First-principles data

PW91 predicts that AgZn2 (No. 140) has a DOS near E_F (about ±0.2 eV) of 0.290 states/eV per atom.